When AlInSc2O6 (space group #146) is calculated with SevenNet-0 (machine-learned potential), the lowest q = 0 optical phonon frequency ν_opt (minus sign if imaginary) is 158.5 cm-1.